DFT results

tetragonal Mg4CuIn3 (103) [#123] was studied in r²SCAN, where its surface energy equals 0.64 J/m².
Within r²SCAN, rhombohedral MgCN2 (01-12) [#166] is found to have a surface energy of 0.55 J/m².
Within r²SCAN, monoclinic SrFeTeO6 (111) [#5] is found to have a surface energy of 0.86 J/m².
Within r2SCAN+rVV10, a (10-10) slab of calciotantite (CaTa4O11) is found to have a surface energy of 1.50 J/m².
The (110) surface of LiInS2 [Pna21] was studied in r2SCAN+rVV10, where its surface energy equals 0.66 J/m².
Within r²SCAN, pyrite-type SnN2 (100) is found to have a surface energy of 1.65 J/m².
Within r²SCAN, monoclinic HfSnO4 (010) [#13] is found to have a surface energy of 1.47 J/m².
orthorhombic Ca5In2Sb6 (041) [#55] was studied in r2SCAN+rVV10, where its surface energy equals 0.72 J/m².
orthorhombic SrMg2Pd (130) [#63] was studied in r2SCAN+rVV10, where its surface energy equals 0.82 J/m².
Within r2SCAN+rVV10, the (110) surface of Ba5Sb2O2 [Cc] is found to have a surface energy of 0.62 J/m².
Within r²SCAN, orthorhombic ScSiH (150) [#63] is found to have a surface energy of 1.06 J/m².
orthorhombic CuGeON (012) [#26] was studied in r²SCAN (remark: may be polar), where its surface energy equals 1.17 J/m².